Calculated properties

r2SCAN+rVV10 gives a neutral Sn atom on Ga's site in clean GaN(11-20) (1.14 nm² cell) a ⟨d(Sn–host)⟩ for the bonds of Sn in the top atomic layer of 2.10 Å, a ⟨d(Sn–host)⟩ for Sn in atomic layer 2 of 2.05 Å, a mean Sn–host bond distance with Sn in the 3rd atomic layer of 2.05 Å, a ⟨d(Sn–host)⟩, layer 4 of 2.05 Å and a mean Sn-host bond length in the fourth subsurface layer of 2.05 Å.